DFT results

| Crystal | Symmetry | Functional | D_calc [g cm⁻³] | Energy above the convex hull of competing phases [meV per atom] | Energy of cohesion [eV/atom] | D(EF) [per eV per atom] |
|---|---|---|---|---|---|---|
| Ba2Ru3Ge3 | P63/mcm | r2SCAN+rVV10 | 6.28 | 575 | 4.54 | 0.61 |